crystal & space group & system & method & remark & result \\
\hline
SnPdSe$_4$ & #12 & - & r2SCAN + spin-orbit coupling & The undoped crystal's own electrons and holes change the coefficient by 10 μV/K or more up to 10¹⁹ per cm³ at 300 K, up to 10¹⁹ at 600 K and up to 10²⁰ at 900 K, and the second set's often at heavier doping and lower temperature too. Those values, of which some even have their sign reversed, hang on the gap, and on giving electrons and holes the same relaxation time. r2SCAN usually makes a gap too narrow. HSE06 gives these bands a gap of 0.32 eV & undoped σ/τ along the least conducting axis at room temperature 0.16 ×10¹⁸ per Ω m s; undoped σ/τ along the least conducting axis at 600 K 1.1 ×10¹⁸ per Ω m s; undoped σ/τ along the least conducting axis at 900 K 2.9 ×10¹⁸ per Ω m s \\
CsAs4F13 & I-4 & electrons & r2SCAN + spin-orbit coupling & - & S (300 K, doping 1e+18 cm⁻³) -649 uV/K; S (300 K, doping 1e+19 cm⁻³) -451 uV/K; S (300 K, doping 1e+20 cm⁻³) -254 uV/K; S (300 K, doping 1e+21 cm⁻³) -76 uV/K \\
Ti$_2$HfBa$_3$O$_9$ & #164 & electron carriers & r2SCAN + spin-orbit coupling & - & highest power factor normalised by the relaxation time at room temperature 27 ×10¹⁰ W/(m K² s); highest power factor normalised by the relaxation time at 600 K 65 ×10¹⁰ W/(m K² s); highest power factor normalised by the relaxation time at 900 K 91 ×10¹⁰ W/(m K² s) \\
Sn$_2$RhCa & #63 & - & DFT-r2SCAN & - & plasma energy ħω_p along a 4.9 eV; plasma energy ħω_p in the b direction 3.6 eV; plasma energy along the c axis 4.0 eV \\
La3YFe4O12 & Pm & - & r2SCAN+U and HSE06 & - & largest longitudinal component of the piezoelectric stress tensor in any direction 0.43 C m⁻²; maximum longitudinal piezoelectric strain constant 2.3 pC/N; maximum shear piezoelectric coefficient d 4.2 pC/N; magnitude of the piezoelectric charge constant under hydrostatic pressure 0.5 pC/N; longitudinal g$_{max}$ 8.7 mV m/N; largest squared electromechanical coupling coefficient for thickness vibration 0.2 % \\
WAl$_2$O$_6$ & #136 & holes & HSE06 + spin-orbit coupling & - & S (300 K, doping 1e+18 cm⁻³) 557 uV/K; S (300 K, doping 1e+19 cm⁻³) 360 uV/K; S (300 K, doping 1e+20 cm⁻³) 174 uV/K; S (300 K, doping 1e+21 cm⁻³) 47 uV/K \\
SnZn$_2$GeP$_4$ & #82 & T = 300 K & DFT-r2SCAN & - & lattice thermal conductivity κ$_L$ 32 W m⁻¹ K⁻¹; isotopically pure κ$_{ph}$ 36 W m⁻¹ K⁻¹; κ$_L$ at 100 nm grain size 9.0 W m⁻¹ K⁻¹; phononic thermal diffusivity 19 mm²/s; constant-volume heat capacity 1.73 MJ/(m³ K); heat-capacity-weighted anharmonic linewidth (% of frequency) 0.63 \\
defect chalcopyrite zinc gallium selenide & - & - & DFT-r2SCAN & - & stiffness matrix element C$_{11}$ 65.9 GPa; stiffness matrix element C$_{12}$ 30.8 GPa; stiffness matrix element C$_{13}$ 34.3 GPa; stiffness matrix element C$_{33}$ 70.5 GPa; stiffness matrix element C$_{44}$ 38.2 GPa; stiffness matrix element C$_{66}$ 37.4 GPa \\
rock-salt yttrium monosulfide & #225 & - & DFT-r2SCAN & - & phonon energy at which the cumulative resistivity at 77 K reaches 50% of its total 12 meV \\
Y3TaO7 & Cmcm & holes & HSE06 + spin-orbit coupling & - & highest power factor normalised by the relaxation time at room temperature 6.4 ×10¹⁰ W/(m K² s); highest power factor normalised by the relaxation time at 600 K 18 ×10¹⁰ W/(m K² s); highest power factor normalised by the relaxation time at 900 K 25 ×10¹⁰ W/(m K² s) \\
RhB & P63/mmc & - & DFT-r2SCAN & - & dω_max/dP 4.9 cm-1/GPa; Grueneisen coefficient of the highest-lying vibrational mode 2.50; lowest mode Grüneisen parameter γ$_i$, excluding modes below 50 cm-1 1.77; K$_0$ 291 GPa \\
orthorhombic Naples yellow & #46 & electron carriers & r2SCAN + spin-orbit coupling & - & S (300 K, doping 1e+18 cm⁻³) -507 uV/K; S (300 K, doping 1e+19 cm⁻³) -314 uV/K; S (300 K, doping 1e+20 cm⁻³) -144 uV/K; S (300 K, doping 1e+21 cm⁻³) -40 uV/K \\
MgMnF6 & R-3 & at 300 K & r2SCAN+U & - & cubic anharmonicity of the forces at classical thermal amplitudes as a percentage of the harmonic term 16; percentage of the inverse lifetime of heat-carrying phonons due to four-phonon collisions 14; off-diagonal contribution to lattice thermal conductivity in percent 4 \\
CoYbCsS$_3$ & #63 & - & r2SCAN+rVV10 & - & magnetization M 0.0 Bohr magnetons per atom \\
BeSiSb2 & I-42d & - & r2SCAN+rVV10 & without LO-TO splitting & highest phonon wavenumber at q = 0 (without LO–TO splitting) 508 cm-1 \\
beta-magnesium sulphate & - & T = 300 K & DFT-r2SCAN & - & 50% quantile of the κ$_L$-weighted phonon frequency distribution 67 cm-1; 90% quantile of the κ$_L$-weighted phonon frequency distribution 177 cm-1 \\
Al$_2$Cu$_2$TeS$_3$ & #5 & - & DFT-r2SCAN & - & energy above the ground-state hull 46 meV atom⁻¹; cohesive energy per atom 4.05 eV per atom; D$_{calc}$ 4.13 g/cm³; heat of formation with spin-orbit effects included -0.786 eV per atom \\
MgVO$_5$As & #19 & T = 300 K & DFT-r2SCAN & - & 50% quantile of the κ$_L$-weighted phonon frequency distribution 64 cm-1; 90% quantile of the κ$_L$-weighted phonon frequency distribution 297 cm-1 \\
NaTmS$_2$O$_8$ & #11 & - & DFT-r2SCAN & - & high-frequency edge of the phonon DOS 1315 cm-1; highest Γ-point LO phonon wavenumber 1315 cm-1; centroid of the phonon DOS 486 cm-1; Debye temperature from the mean phonon frequency 932 K; widest phononic band gap 301 cm-1; vibrational energy at 0 K 90.3 meV atom⁻¹ \\
AuPdYSi$_2$ & #119 & - & PBEsol + spin-orbit coupling & - & electron-phonon resistivity at 300 K 13 μΩ·cm \\
NbO$_2$I & #62 & T = 300 K & r2SCAN+rVV10 & - & frequency below which phonons contribute 50% of κ$_L$ in 100 nm grains 83 cm-1; frequency below which phonons contribute 90% of κ$_L$ in 100 nm grains 522 cm-1 \\
TmNiBi & F-43m & - & DFT-r2SCAN & - & ω$_{LO}$,max 182 cm-1 \\
Na2ZnBr4 & Pnma & - & DFT-HSE06 & - & high-frequency dielectric constant ε$_∞$ 2.82; index of refraction (n) 1.68; birefringence magnitude 0.034; reflectance in the transparent region below the gap 0.064; electronic polarizability α$_e$ 18.1 Å³ per formula unit \\
Cr$_3$ScMg$_2$S$_8$ & #166 & T = 600 K & DFT-r2SCAN & - & lattice thermal conductivity (κ$_l$) along [100] 7.0 W m⁻¹ K⁻¹; phonon thermal conductivity along b 7.0 W m⁻¹ K⁻¹; lattice thermal conductivity along the c axis 7.0 W m⁻¹ K⁻¹ \\